Computed values

amorphous Si3N4 with 4.3×10¹⁴ cm⁻² NH2 and 4.3×10¹⁴ cm⁻² NH, inhibitor layer of octylphosphonic acid (bound by OctPO3H2 + NH2* → PC8H18O3* + NH3), 1.16 nm² surface unit cell by HSE06-D3(BJ)//r2SCAN+rVV10 (remark: r2SCAN+rVV10 missed its lab check on layers' densities and losses; one patch of a glass that a learned potential made; the slab has a lower form) -> number of molecules per unit area at saturation (until sites run out or further molecules gain over 0.9 eV less than the first) 4.3 molecules per nm²
aminated m-HfO2(001) with 3.8 bridging NH2/nm² and 3.8 bridging OH/nm², HfCl4 adsorbed on a full inhibitor layer of butanethiol (bound by BuSH + NH2* → C4H9S* + NH3; 3.8 per nm²), less one molecule per cell,, 1.06 nm² surface unit cell by transition-state theory on ωB97M-V//r2SCAN+rVV10 (remark: not checked against measurements; the slab has a lower form; with estimated vibrations) -> Arrhenius parameter Ea of molecular desorption at 250 °C 2.38 eV, base-10 logarithm of the rate constant for desorption of the intact molecule in s⁻¹ at 150 °C -10.5, base-10 logarithm of the rate constant for desorption of the intact molecule in s⁻¹ at 250 °C -5.1, base-10 logarithm of the rate constant for desorption of the intact molecule in s⁻¹ at 350 °C -1.4
bare W(110), reaction MoCl5 → MoCl4* + Cl* at a full inhibitor layer of pinacolborane (bound by HBpin → BC6H12O2* + ½ H2; 2.7 per nm²), less one molecule per cell,, 1.48 nm² cell, gas at 10 Pa by transition-state theory on r2SCAN+rVV10 (remark: not checked against measurements; from a constrained structure, not a true saddle; other bonds change too; with estimated vibrations) -> common logarithm of the net per-site reaction rate in s⁻¹ at 250 °C, competition from other reactions ignored 4.1, common logarithm of the net per-site reaction rate in s⁻¹ at 400 °C, competition from other reactions ignored 4.1, common logarithm of the net per-site reaction rate in s⁻¹ at 550 °C, competition from other reactions ignored 4.0
hydroxylated monoclinic ZrO2(-111), with 4.5 bridging OH per nm², carrying the product of O-H* + MoO2Br2 → O-MoO2Br* + HBr, reaction MoO2Br* + H2 → MoHO2* + HBr, 1.33 nm² cell, gas at 10 Pa by transition-state theory on rev-vdW-DF2//r2SCAN+rVV10 (remark: not checked against measurements; the reference surface relaxed to a lower form) -> log10(k_rev/s⁻¹) at 250 °C 11.8, log10 of the reactive sticking coefficient at 250 °C -17.3
clean (110) surface of molybdenum, reaction C4H10O3P* + H2 → BuPO3H2 + H* at a full inhibitor layer of butylphosphonic acid (bound by BuPO3H2 → PC4H10O3* + ½ H2; 5.9 per nm²), 1.54 nm² supercell, gas pressure 10 Pa by transition-state theory on optB88-vdW//r2SCAN+rVV10 (remark: r2SCAN+rVV10 missed its lab check on layers' densities and losses; a higher saddle may lie on the way; a lower path may exist; other bonds change too; the loss may only thin the layer) -> common logarithm of the net per-site reaction rate in s⁻¹ at 150 °C, competition from other reactions ignored -12.2, common logarithm of the net per-site reaction rate in s⁻¹ at 250 °C, competition from other reactions ignored -9.3, common logarithm of the net per-site reaction rate in s⁻¹ at 350 °C, competition from other reactions ignored -7.3, common logarithm of the net per-site reaction rate in s⁻¹ at 450 °C, competition from other reactions ignored -5.9
bare TaN(100) (cubic, distorted), MoO2Cl2 adsorbed on a full inhibitor layer of aniline (bound by aniline → C6H6N* + ½ H2; 3.9 per nm²), less one molecule per cell,, 1.54 nm² supercell, gas pressure 10 Pa by transition-state theory on r2SCAN+rVV10 (remark: not checked against measurements; its electronic state is in doubt; the ideal slab's distortion is peculiar to this cell; with estimated vibrations) -> log10 θ_mol,eq (fractional, non-reactive) at 400 °C 0.0
dehydrated a-SiO2 (1.4 free OH nm⁻², strained and exposed Si), bis(ethylcyclopentadienyl)ruthenium adsorbed on a full inhibitor layer of aniline (bound by aniline → C6H6N* + H*; 1.4 per nm²), less one molecule per cell,, 1.45 nm² surface unit cell by ωB97M-V//r2SCAN+rVV10 (remark: not checked against measurements; crowded by its periodic images; one patch of a glass that a learned potential made; the slab has a lower form) -> energy change on adsorption of the intact molecule (negative if bound) -1.21 eV
clean (0001) surface of ruthenium, tris(acetylacetonato)ruthenium adsorbed on a full inhibitor layer of aniline (bound by aniline → C6H6N* + ½ H2; 1.9 per nm²), 1.57 nm² surface unit cell by rev-vdW-DF2//r2SCAN+rVV10 (remark: not checked against measurements; it binds more strongly between the inhibitors) -> energy change on adsorption of the intact molecule (negative if bound) -0.88 eV
amorphous Al2O3 slab terminated by 7.2 F per nm², tricarbonyl(trimethylenemethane)ruthenium adsorbed on a full inhibitor layer of (dimethylamino)trimethylsilane (bound by SiMe3(NMe2) → SiMe3(NMe2)*; 0.9 per nm²), 1.11 nm² surface unit cell by transition-state theory on optB88-vdW//r2SCAN+rVV10 (remark: not checked against measurements; one patch of a glass that a learned potential made; the slab has a lower form; with estimated vibrations) -> Arrhenius parameter Ea of molecular desorption at 250 °C 0.97 eV, base-10 logarithm of the rate constant for desorption of the intact molecule in s⁻¹ at 150 °C 6.0, base-10 logarithm of the rate constant for desorption of the intact molecule in s⁻¹ at 250 °C 8.2, base-10 logarithm of the rate constant for desorption of the intact molecule in s⁻¹ at 350 °C 9.7
bare TiN(100), reaction RuO4 → RuO3* + O* at a full inhibitor layer of 2,2,6,6-tetramethyl-3,5-heptanedione (enol) (bound by Hthd → C11H19O2* + ½ H2; 1.7 per nm²), 1.78 nm² cell, gas at 10 Pa by transition-state theory on rev-vdW-DF2//r2SCAN+rVV10 (remark: not checked against measurements; from a constrained structure, not a true saddle; its electronic state is in doubt; no saddle was found; with estimated vibrations) -> log10 of the reactive sticking coefficient at 250 °C 0.0
clean (111) surface of rhodium, reaction MoCl5 → MoCl4* + Cl* at a full inhibitor layer of butanethiol (bound by BuSH → C4H9S* + ½ H2; 7.0 per nm²), less one molecule per cell,, 0.99 nm² supercell, gas pressure 10 Pa by transition-state theory on rev-vdW-DF2//r2SCAN+rVV10 (remark: not checked against measurements; an inhibitor lifts off the surface, over an unknown barrier; each molecule is taken to wait as the bound ion; from a constrained structure, not a true saddle; includes a rearrangement of the surface; its electronic state is in doubt; r2SCAN+rVV10's magnetism here may be an artefact; the inhibitors move aside, over an unknown barrier; the reference layer relaxed to a lower form; the top may be a constrained point on the way into the layer; with estimated vibrations) -> log10(k_rev/s⁻¹) at 400 °C -13.5, log10 of the reactive sticking coefficient at 400 °C -24.7
Si0.5Ge0.5(100)-2×1 surface with one hydrogen atom bonded to each end of every dimer, reaction Si-H* + SiH3Cl → Si-Cl* + SiH4, 1.22 nm² supercell, gas pressure 10 Pa by transition-state theory on HSE06-D3(BJ)//r2SCAN+rVV10 (remark: r2SCAN+rVV10 missed its lab check on sticking probabilities; one random arrangement of the alloy; with estimated vibrations) -> common logarithm of the net per-site reaction rate in s⁻¹ at 150 °C, competition from other reactions ignored -14.7, common logarithm of the net per-site reaction rate in s⁻¹ at 250 °C, competition from other reactions ignored -11.6, common logarithm of the net per-site reaction rate in s⁻¹ at 350 °C, competition from other reactions ignored -9.5, common logarithm of the net per-site reaction rate in s⁻¹ at 450 °C, competition from other reactions ignored -8.0
amorphous MoO3 with 4.1 OH per nm² (a model of molybdenum's native oxide), carrying the product of Ru(chd)(CO)3 → Ru(chd)(CO)2* + CO, reaction Ru(chd)(CO)2* + H2 → RuH(chd)(CO)2* + H* (with that H on an atom that held the fragment), 1.46 nm² surface unit cell by r2SCAN+rVV10 (remark: one patch of a glass that a learned potential made; the precursor's own reaction is doubtful) -> transition-state Bader charge of the reacting O atom -1.00 e, transition-state Bader charge of the reacting Ru atom 1.03 e
GaN(0001) with 3/4 ML OH and 1/4 ML H2O on the top-layer Ga atoms, reaction MoF6 → MoF5* + F*, 1.05 nm² surface unit cell by r2SCAN+rVV10 (remark: this method missed its lab check on barriers; other bonds change too; the polar slab has an unscreened field; the saddle may be that of another motion; the slab has a lower form) -> transition-state energy referenced to the reactants at infinite separation -0.48 eV
clean NiAl(110), reaction [C6H6N]* + Ru(EtCp)2 → EtCp* + [C6H6N]Ru(EtCp) (Ru(EtCp)2 = bis(ethylcyclopentadienyl)ruthenium) at a full inhibitor layer of aniline (bound by aniline → C6H6N* + ½ H2; 4.3 per nm²), less one molecule per cell,, 0.92 nm² supercell, gas pressure 10 Pa by transition-state theory on optB88-vdW//r2SCAN+rVV10 (remark: not checked against measurements; a higher saddle may lie on the way; a lower path may exist; crowded by its periodic images; from a constrained structure, not a true saddle; with estimated vibrations) -> base-10 logarithm of the unimolecular rate constant from the adsorbed state in s⁻¹ at 250 °C -24.9
wurtzite CoO(0001) with 5.7 bridging OH per nm² (a model of cobalt's native oxide), reaction Ru(tmm)(CO)3 → Ru(tmm)(CO)2* + CO (Ru(tmm)(CO)3 = tricarbonyl(trimethylenemethane)ruthenium) at a full inhibitor layer of butylphosphonic acid (bound by BuPO3H2 → PC4H10O3* + H*; 2.8 per nm²), less one molecule per cell,, 1.40 nm² cell by optB88-vdW//r2SCAN+rVV10 (remark: not checked against measurements; a product has no bond to the surface, and might desorb; this method nearly closes the oxide's gap) -> ΔE_rxn (separated reactants → adsorbed products) -0.33 eV
clean (111) surface of copper, reaction Ru(tmm)(CO)3 → Ru(tmm)(CO)2* + CO* (Ru(tmm)(CO)3 = tricarbonyl(trimethylenemethane)ruthenium) at a full inhibitor layer of 1,3-diisopropylimidazol-2-ylidene (bound by IiPr → IiPr*; 1.3 per nm²), 1.48 nm² supercell, gas pressure 10 Pa by transition-state theory on rev-vdW-DF2//r2SCAN+rVV10 (remark: not checked against measurements; from a constrained structure, not a true saddle; the inhibitors move aside, over an unknown barrier; the top may be a constrained point on the way into the layer; with estimated vibrations) -> kB T² d ln k/dT for the reaction from the adsorbed state at 250 °C 1.15 eV, base-10 logarithm of the unimolecular rate constant from the adsorbed state in s⁻¹ at 250 °C 1.0, log10(k_rev/s⁻¹) at 250 °C 3.3, log10(r_fwd / s⁻¹) per site at 250 °C, reverse reaction neglected -9.6
clean (111) surface of platinum, MoO2Cl2 adsorbed on a full inhibitor layer of butanal (bound by butanal → C4H7O* + ½ H2; 5.4 per nm²), 1.67 nm² surface unit cell by rev-vdW-DF2//r2SCAN+rVV10 (remark: not checked against measurements; the reference layer relaxed to a lower form) -> energy change on adsorption of the intact molecule (negative if bound) -0.34 eV
Si(110), with one H on each top Si atom, reaction Si3H8 → SiH(SiH3)2* + H* (opening one of the surface's Si-Si bonds), 1.25 nm² cell by HSE06-D3(BJ)//r2SCAN+rVV10 (remark: not checked against measurements) -> ΔE_rxn (separated reactants → adsorbed products) 0.40 eV
amorphous WO3 with 4.1 OH per nm² (a model of tungsten's native oxide), tetrakis(dimethylamido)hafnium adsorbed on a full inhibitor layer of butylphosphonic acid (bound by BuPO3H2 + OH* → PC4H10O3* + H2O; 1.4 per nm²), less one molecule per cell,, 1.46 nm² cell by optB88-vdW//r2SCAN+rVV10 (remark: not checked against measurements; one patch of a glass that a learned potential made) -> energy change on adsorption of the intact molecule (negative if bound) -1.76 eV